Calculated properties

Formula & Space group & System & Functional & Remark & Average electron effective mass [m_e] \\
\hline
rutile GeO$_{2}$ & P4$_{2}$/mnm, #136 & -3% biaxial strain in the (001) plane & RPBE & - & 0.18 \\
Bi$_{2}$Te$_{2}$Se & - & 2D form, +3% biaxial strain in its plane & WC & - & 0.08 \\
natroxalate (NaCO2) & - & - & rev-vdW-DF2 & - & 2.52 \\
InScO$_{3}$ & P6$_{3}$/mmc, #194 & - & PBEsol & - & 0.29 \\
CuBiNCl & R3m, #160 & - & LDA (VWN) & doubtful: the gap is so narrow that the bands may be inverted & 0.29 \\
W$_{3}$MoTe$_{8}$ & Pmm2, #25 & +3% biaxial strain in the (010) plane, other dimensions held & PBE & - & 0.58 \\
Ba$_{2}$TiSnO$_{6}$ & P4/mmm, #123 & -1.2% uniaxial strain along [001] & PBE & doubtful & 0.71 \\
GaB$_{3}$P$_{4}$ & Amm2, #38 & Ima2 order & PW91 & - & 0.37 \\